Calculated properties

Formula  Functional  Remark  RI at 633 nm
B0.397C0.207N0.397:H glass (42 at.% H, 2.002 g/cm3)  r²SCAN with HSE06's shift  a learned potential made the glass; this method failed a lab check: refractive index  2.043